Compound & Space group & Functional & Remark & ε$_{inf}$ \\
\hline
W$_2$Na$_2$O$_7$ & Cmce & PBE+D3 & D3 may have made this false & 3.22 \\